Computed values

Crystal; Space group; Case; Method; Remark; Computed bandgap [eV]
MnFe2; P-3m1; (0001) surface, 9.7 Å film; PBE; doubtful; 0.00